Calculated properties

TaNbCo4 in P-6m2 by MACE-MPA-0 (machine-learned potential) => S-wave velocity of the polycrystalline material 2.476 km/s, ΘD (elastic) 354.7 K